alpha-quartz SiO2 in P3221, Ir on Si's site, charge 0, spin 3/2, about C1 symmetry, nucleus: Ir with 4 O at 1.84 to 1.86 Å, part of the defect and with the most spin
functional: r2SCAN on HSE06 geometries
remark: transition-metal guests' couplings missed their lab check; the orbital term is left out, and may be large; the isotropic part lacks core polarization; in a test radical the isotropic part was over 25% off the all-electron value
axial ¹⁹³Ir hyperfine coupling b (A∥ = a + 2b): -1.99 MHz